Simulation summary

## a free-standing (101) film of 8 cation layers cut from polar orthorhombic (Pca21) Hf0.5Zr0.5O2, polar axis c, Hf and Zr in alternate planes, with 1 × (O²⁻ added on the positive face and O²⁻ taken off on the negative face) per 37 Å² cell
r2SCAN+rVV10 results
remark: not checked against measurements; it may have no barrier to the lower form; only metastable
effective coordination number (ECoN) of cation layer 1 from the positive polar face: 5.2
effective coordination number (ECoN) of cation layer 2 from the positive polar face: 6.5
effective coordination number (ECoN) of cation layer 3 from the positive polar face: 6.9
effective coordination number (ECoN) of cation layer 4 from the positive polar face: 6.8
effective coordination number (ECoN) of cation layer 5 from the positive polar face: 6.5
effective coordination number (ECoN) of cation layer 6 from the positive polar face: 6.4